DFT results

## Sr2ZrSnO6 (I4/m), +0.75% biaxial strain in the (001) plane
rigid-ion Morse (force field) results
atomic volume: 13.9 A^3/atom

## Nb₂CN (P3m1)
PBEsol results
ΔEf: -0.97 eV atom⁻¹

## Pb₄S₂SeTe (P2/m), -1% biaxial strain in the (001) plane
optB88-vdW results
atomic volume: 29.8 A^3/atom

## WNi (P4/mmm), -0.8% biaxial strain in the (001) plane
CHGNet 0.3.0 (machine-learned potential) results
E(ε) − E(0): 1.083 meV/atom
mean in-plane stress (negative in compression): -1.555 GPa

## Cd4Hg2SeTe5 (P3m1), -1.2% biaxial strain in the (0001) plane
MACE-MPA-0 (machine-learned potential) results
atomic volume: 35.2 A^3/atom

## MnCoAs (P4/nmm)
PBE results
remark: doubtful
density of states within about 0.2 eV of the Fermi energy: 0.380 states/eV per atom
spin polarization near EF: -22.12 %

## GeSiO₄ (P-42₁m)
r2SCAN results
ΔEf: -2.36 eV atom⁻¹

## TlInS2-III (P63/mmc)
PBEsol results
lowest ω_opt(Γ) (< 0 if imaginary): 34.57 1/cm

## Hg₄Zn₄S₇Se (P3m1), -3% uniaxial strain along [0001]
PET-OMat-S (machine-learned potential) results
atomic volume: 23.6 A^3/atom

## InAlSe₃ (Cm)
SevenNet-l3i5+D3(BJ) (machine-learned potential) results
K0: 51 GPa

## InAuS₃ (C2/c), +1.2% biaxial strain in the (100) plane
PET-OMAD-S (machine-learned potential) results
atomic volume: 21.6 A^3/atom

## CdSnSb2 (I-42d), +0.75% biaxial strain in the (001) plane
r2SCAN results
E(ε) − E(0): 0.606 meV/atom
mean in-plane stress (negative in compression): 0.414 GPa

## Hf3TiSe8 (C2/m), on the lattice of Hf3ZrSe8
vdW-DF-cx results
theoretical band gap Eg: 0.00 eV

## LiMg₂ (P-3m1), +2.25% uniaxial strain along [11-20], other dimensions held
PBE+D3(BJ) results
density of states within about 0.2 eV of the Fermi energy: 0.431 states/eV per atom

## MgZnO₂ (P3m1)
PBE results
hole effective mass mh* harmonically averaged over directions: 1.049 m₀

## ScSb3Te6, sheet
PBE results
ΔEf: -0.39 eV atom⁻¹

## Pb₂ZrTiO₆ (Amm2)
PBE+U results
average electron effective mass: 0.31 m₀

## Sr₂HfTiO₆ (Amm2), -2% uniaxial strain along [010]
PBE results
cell length a: 8.037 Å
lattice parameter b: 5.650 Å
length of lattice vector c: 5.852 Å
crystal density: 6.219 g/cm^3
average distance from each atom to its closest neighbor: 2.088 Å
shortest O–neighbor distance in the first coordination shell: 1.857 Å

## Co₄GeSi₃ (R3)
PBE results
remark: without LO-TO splitting
maximum zone-center phonon frequency (no LO-TO splitting): 410 1/cm

## MnBi2Te4 (R-3m), +4.5% uniaxial strain along [11-20], other dimensions held
PBE+D3(BJ) results
remark: not the ground state
average distance from each atom to its closest neighbor: 2.955 Å
shortest Mn–neighbor distance in the first coordination shell: 2.857 Å
distance from manganese to the furthest atom in its first coordination sphere: 2.966 Å

## EuBaTi₂O₆ (P4/mmm)
MACE-MPA-0 (machine-learned potential) results
second-order elastic constant C44: 90.96 GPa

## In₂GaAlN₄ (Pm), +1% uniaxial strain along [001]
PET-MAD-S 1.6 (machine-learned potential) results
atomic volume: 13.2 A^3/atom

## Sc₂GaAlO₆ (P-6m2)
PBE results
average electron effective mass: 0.54 m₀

## tetragonal perovskite SrZrO₃
PBEsol results
hole effective mass mh* harmonically averaged over directions: 2.242 m₀